Formula & Space group & Case & Theory & Remark & Result \\
\hline
Sc2InAlN4 & P3m1 & on the lattice of Sc2GaAlN4 & HSE & - & frequency of the lowest Γ-point optical mode (negative values denote imaginary frequencies) 80.69 cm-1 \\
Zn2TaSi & P4/mmm & - & GGA-PBEsol & - & E_form -0.08 eV per atom \\
Y6WO12 & R-3 & -1.2% uniaxial strain along [0001] & PET-MAD-S 1.6 (machine-learned potential) & - & strain energy per atom 1.376 meV per atom; uniaxial stress (+ tensile, − compressive) -2.728 GPa \\
BiPtBaO6 & P312 & -0.5% uniaxial strain along [11-20] & r²SCAN & - & volume 16.4 Å^3/atom \\
ZrMoHfCN2 & Cmcm & at 16 GPa & PBEsol+DMFT & - & largest persistent d-electron local moment in the paramagnet 0.424 μ_B; largest instantaneous d-shell magnetic moment 1.750 μ_B; quasi-particle mass in units of the bare band mass 1.294 \\
ordered In0.8Al0.2P & Imm2 & - & DFT-LDA & - & conduction-band effective mass 0.09 m_e \\
Cd2BN2Cl & C2/c & - & r²SCAN & without LO-TO splitting & ω_max(Γ) 1726 cm-1 \\
Na2AsH & I4mm & - & GGA-PBEsol & doubtful: two programs disagree under PBEsol & frequency of the lowest Γ-point optical mode (negative values denote imaginary frequencies) 123.8 cm-1 \\
Ir2AsPO8 & Imm2 & - & GGA-PBEsol & - & magnetic moment 0.06 Bohr magnetons per atom \\
BeSiN2 & I-42d & - & r²SCAN & - & static dielectric constant κ 8.5 \\
wurtzite BeSe & - & - & PET-MAD-S 1.6+D3(BJ) (machine-learned potential) & - & relative energy vs. the sphalerite-type polymorph 13.53 meV per atom \\
MgCaLi2Br4Cl2 & P1 & +2% uniaxial strain along [010] & DFT-LDA & - & calculated E_gap 4.24 eV \\